DFT results

crystal; symmetry; functional; states at the Fermi level [per eV per atom]
Ba₂PdBi₅; I4mm; r2SCAN+rVV10; 0.40
Pd₅Pt₄; I4/mmm; r²SCAN; 1.41
Tb₂Ni₃Si₅; Ibam; r²SCAN; 0.24
ScZrCo₂; P4/mmm; r²SCAN; 0.39
Sc₂Hf₂Zr; Cmcm; r²SCAN; 1.36
Y₂NiIr; Amm2; r²SCAN; 0.59
Hf₂TiFe; Imm2; r²SCAN; 0.71
ZrNiPtZn; F-43m; r²SCAN; 0.40